First-principles data

According to r²SCAN+rVV10, SrYAgSe3 (P21/m, no. 11) (remark: without LO-TO splitting) has a highest phonon wavenumber at q = 0 (without LO–TO splitting) of 203 cm⁻¹.